anisotropic Eliashberg theory in r²SCAN run on PdBa3Na2 [Cmmm] finished: T_c (anisotropic Eliashberg, r2SCAN, any SOC correction included) = 0.0 K
r2SCAN run on VTi4N4 [I4/m] finished: K_0 = 226 GPa
r²SCAN+U run on V2FeO6 [P-1] finished: total magnetic moment per atom = 0.00 Bohr magnetons per atom
r²SCAN+rVV10 run on MgGa2S4 (magnesium thiogallate) [I-4], temperature: 300 finished: largest principal value of the r2SCAN BTE lattice thermal conductivity tensor at room temperature = 13.00 W m⁻¹ K⁻¹, direction-averaged phonon thermal conductivity of the isotopically pure crystal at room temperature from the Boltzmann transport equation with r2SCAN = 10.34 W m⁻¹ K⁻¹, four-phonon scattering rate of heat-carrying phonons normalized to their total rate at room temperature (Boltzmann equation, r2SCAN functional) = 7.0 %, MFP below which phonons contribute 50% of κ_lat at room temperature (r²SCAN, BTE) = 85.4 nm, lattice thermal conductivity along the a axis at room temperature from the Boltzmann transport equation with r2SCAN = 8.76 W m⁻¹ K⁻¹, κ_L along b at room temperature (r2SCAN, phonon BTE) = 8.76 W m⁻¹ K⁻¹
PBEsol run on CuHfSiAs [P4/nmm] finished: K_0 = 142 GPa
r²SCAN+rVV10 run on BiSbTe2S [R3m], (01-18) slab finished: surface formation energy = 0.36 J/m²
Meep, on r²SCAN run on NiAs-type beryllium telluride finished: contrast of the reticle's dense line/space pattern = 90.9 %, mask ΔBF between two pitches = 12.0 nm
r2SCAN run on PbZrHf2 [Cmcm], (001) slab finished: E_vac − E_F = 4.08 eV
Boltzmann equation in r²SCAN, with Li's mass set to 23 run on Li4GeO4 (lithium orthogermanate) [Cmcm], temperature: 300, mass of: Li, mass: 23.0 finished: coherence fraction κ_C/(κ_P + κ_C) at room temperature from r2SCAN BTE calculations with one element's mass modified = 9.00 %, Γ_4ph/Γ_total of heat-carrying phonons at room temperature (r2SCAN, BTE, mass of one element changed) = 6.0 %, Λ_50 at room temperature (phonon BTE, r2SCAN, mass of one element changed) = 27.8 nm, lattice thermal conductivity along the a axis at room temperature from the Boltzmann transport equation in r2SCAN with the atomic mass of one element changed = 6.40 W m⁻¹ K⁻¹, b-axis lattice thermal conductivity at room temperature (BTE, r2SCAN) with the atomic mass of one element changed = 6.79 W m⁻¹ K⁻¹, phonon thermal conductivity in the c direction at room temperature from the BTE with r2SCAN force constants and one element assigned a different mass = 8.55 W m⁻¹ K⁻¹
r²SCAN+rVV10 run on Sc5SiTe5 [C2/m] finished: volume = 26.1 Å^3/atom
r2SCAN run on Hf4C3N [R-3m] finished: total magnetic moment per atom = 0.00 Bohr magnetons per atom
BSE on r²SCAN run on RhTbO3 [Pnma] finished: oxygen K-edge XANES linear dichroic signal = 2.21 Mb, redshift of the first oxygen K-edge peak from the conduction band onset by the Bethe-Salpeter equation = 0.5 eV
r²SCAN, from the Fermi surface run on AlPd3Ca2 [R-3m] finished: mean plasma energy ħω_p = 4.44 eV
HSE06 run on SrTe3O8 [C2/c] finished: formation energy = -1.39 eV atom⁻¹
PBEsol run on AuRh3Ca2 [R-3m] finished: mass density = 9.06 g/cm^3, formation energy with respect to competing phases = -3 meV/atom, N(E_F) = 0.75 per eV per atom
HSE06 run on cubic Hf3N4 [I-43d] finished: HSE06 Fermi surface complexity factor for electrons = 1.9, HSE06 electron effective mass along the lightest direction = 0.41 m₀, effective mass m* of electrons along the axis of largest mass from the HSE06 hybrid functional = 0.41 m₀, smallest HSE06-calculated vertical energy difference between the electron band and the next band near the CB edge = 0.00 eV, assured n-type complexity factor calculated with the HSE06 hybrid functional = 1.9, assured HSE06 electron DOS effective mass = 0.63 m₀